DFT results

Q: What does r2SCAN+rVV10 give for Cs₂U₂SnTe₆ (C2/m, #12)?
A: The E_form is -1.00 eV/atom.

Task: estimate the r2SCAN+rVV10 result for Ba₂Cu₂Se₂S (C2/m, #12).
Answer: E_form -1.42 eV/atom

Q: What does r2SCAN+rVV10 give for TeOF₂ (Pnna, #52)?
A: The E_form is -1.75 eV/atom.

Q: What does r2SCAN+U give for LiPuBr₃ (P2₁/m, #11)?
A: The E_form is -1.80 eV/atom.

Q: What does r2SCAN+rVV10 give for ZrSnBr₆ (C2/m, #12)?
A: The E_form is -1.27 eV/atom.

Q: What does r2SCAN give for CuSn(SO₄)₂ (P1̄, #2)?
A: The E_form is -1.29 eV/atom.

Q: What does r2SCAN give for MgZrIrPt (I-4m2)?
A: The E_form is -0.92 eV/atom.

Q: What does r2SCAN+rVV10 give for C₁₀H₁₀OS (P1̄, #2)?
A: The E_form is 0.01 eV/atom.